Simulation summary

At the transition-state theory on r2SCAN+rVV10 level, the reaction O-H* + MoCl5 → O-MoCl4* + HCl (first ligand exchange) on α-cristobalite SiO2(101) with 4.9 single silanols per nm² (1.63 nm² cell) (remark: this method missed its lab check on barriers) shows a log10 k (s⁻¹) for barrier crossing from the adsorbed state, 300 °C of 7.6 and a log10 k (s⁻¹) for barrier crossing from the adsorbed state, 400 °C of 8.2.